CaSn2Te3 (P-3m1, trigonal), (10-10) surface, 3.9 Å thick by WC (remark: doubtful: it includes the strain energy of another functional's geometry) -> surface energy σ 0.48 J m-2
CoSn4 (P4/nbm, tetragonal), (100) surface, 6.2 Å thick by hybrid DFT (HSE06) (remark: doubtful) -> E_vac − EF 4.25 eV
Sc5CN4 (I4/m), (001) surface, 4.5 Å film by PET-OMAD-S (machine-learned potential) -> surface energy σ 1.38 J m-2
Pt2AuGa2 (P4/mbm, tetragonal), (100) surface, 11.1 Å thick by hybrid DFT (HSE06) -> DOS within ~0.2 eV of EF 0.251 states/eV per atom
hexagonal InGaO3 (P63/mmc, hexagonal), point defect Ta_Ga, substituted fraction x = 1/6 by hybrid DFT (HSE06) (remark: doubtful: the cell isn't fully relaxed) -> theoretical largest Eg near the Fermi energy 2.717 eV, theoretical HOMO-LUMO gap 0.000 eV, net spin magnetisation per cell 1 μ_B, maximum site-projected spin moment 0.321 μ_B; vs experiment: undoped InGaO3 (β-Ga2O3 type, C2/m): band gap 3.3 eV (approximate)
SrMg8Ir4 (I4/mmm), neutral Mg interstitial, 52-atom cell, from the pure elements by r2SCAN+SOC (remark: doubtful: it includes the strain energy of another functional's geometry) -> E_form 2.28 eV
Hf5ZrMnZn5 (Imm2) by DFT (r2SCAN) -> mean bond length at the Hf site for 14-fold coordination 3.017 Å
TaW5Mo2 (I4/mmm, tetragonal) by DFT (PBEsol) -> DOS within ~0.4 eV of EF 0.448 states/eV per atom
La5Ru3Al2 (I213), neutral Al vacancy, 40-atom cell, from the pure elements by TM (remark: doubtful: it includes the strain energy of another functional's geometry) -> E_form 2.07 eV
Au6Sn2BiSb3 (Amm2, orthorhombic) by DFT (PBEsol) -> atomic volume 23.0 Å^3/atom
Tl4SSe (C2/m, monoclinic), (010) surface, 6.5 Å thick by hybrid DFT (HSE06) -> valence band maximum below the vacuum level 4.32 eV
gallium niobate (I41md, tetragonal), (110) surface, 4.6 Å thick by HSEsol -> valence band maximum below the vacuum level 9.10 eV
ZrTiSe3Te (Pm), neutral Se vacancy (site 3 of 6), 24-atom cell by rVV10 -> DOS within ~0.4 eV of EF 0.595 states/eV per atom
ZrSOI2 (P-1, triclinic) by r2SCAN+D3(BJ) -> ΔHf -1.55 eV atom⁻¹
LaAuAs (P3m1, trigonal), (11-20) surface, 11.0 Å thick by HISS -> E_vac − EF 4.25 eV
V2Au3 (P4/nmm, tetragonal), (110) surface, 9.3 Å thick by DFT (PBEsol) (remark: not the ground state) -> maximum site-projected spin moment 1.812 μ_B